Simulation summary

r2SCAN with HSE06 band edges predicts that Ni replacing vanadium (Ni_V) in Bi4V2O11 in P-1, #2 has a zero-phonon energy for hole capture at a centre of charge -3 of 1.85 eV, a relaxation energy for hole capture in charge state -3 of 0.77 eV, an average phonon energy ⟨ħω⟩ for hole trapping at a defect of charge -3 of 55 meV, a classical activation energy for non-radiative capture of a hole by the defect with charge -3 of 0.38 eV, a luminescence band maximum for radiative capture of a hole by the defect with charge -3 of 1.08 eV and a photoluminescence linewidth at room temperature for recombination of a valence-band hole with the defect in charge state -3 of 0.54 eV.